DFT results

## O/H-Ge(110) (one H atop every surface Ge, 0.7 O per nm²), simulation cell with a 1.36 nm² cross-section parallel to the surface
r²SCAN+rVV10 results
remark: from a provisional projection
mean Ge–O ICOHP for added O bonded to 1 Ge and 1 H: -6.95 eV
mean ICOBI bond order per O–Ge bond for added O bonded to 1 Ge and 1 H: 0.80
mean ICOHP(O–H) for added O with 1 Ge and 1 H neighbours: -9.34 eV
mean O–H ICOBI bond order of added O atoms bonded to 1 Ge and 1 H: 0.82